formula  space group  theory  high-frequency dielectric constant  min ω_opt(Γ) [cm-1]  highest phonon frequency at Γ with the non-analytical term correction [cm-1]  mean infrared-active phonon frequency [cm-1]
monoclinic BaNbSbO6  Pc  r2SCAN  4.43  66  847  142